Simulation summary

- KRb3Sr4Bi4 (I4mm, no. 107), under biaxial strain of +1.2% in the (001) plane: HSE06 strain normal to the (001) plane -1.101 %